Simulation summary

When the elementary step CH₂* → CH* + H* on the Al/Cu-terminated η2-CuAl(001) surface, with cell axes ordered b < c < a is calculated with harmonic transition-state theory on rev-vdW-DF2 (remark: this method missed its lab check on barriers), the log10 k_fwd (s⁻¹) at 200 °C is -2.5, the log10 k_fwd (s⁻¹) at 300 °C is 0.2, the log10 k_fwd (s⁻¹) at 400 °C is 2.2 and the log10 of the backward rate constant in site⁻¹ s⁻¹ at 300 °C and unit coverages is 3.5.